* Ge3S2Se2Te2 (P3m1): rVV10 volume per atom 24.5 Å^3/atom
* Y₃PtZn₂ (P3̄m1, no. 164): r²SCAN enthalpy of formation -0.72 eV/atom
* Ba₆ZrTe₃Se₅ (Fmm2, no. 42): r2SCAN+D3(BJ)-ATM hole effective mass (harmonic mean over directions) 0.605 m_e
* NbFe₄Au (F4̄3m, no. 216): r2SCAN+rVV10 magnetization M 1.42 Bohr magnetons per atom
* Y₂Ti₃MnAl₄C₂ (Fmmm, no. 69): MACE-MPA-0 (machine-learned potential) (remark: not the ground state) softest optical mode frequency at q = 0 (negative if unstable) -38.86 cm-1
* Y₂Pt₃PdAl₂ (P3m1, no. 156): PET-OMAD-S (machine-learned potential) enthalpy of formation -1.11 eV/atom
* AsGaO₂S (P4mm, no. 99): DD-PBE0 calculated energy gap 1.61 eV
* ordered KI₀.₅Br₁.₅ (C2/m, no. 12): r²SCAN volume per atom 40.8 Å^3/atom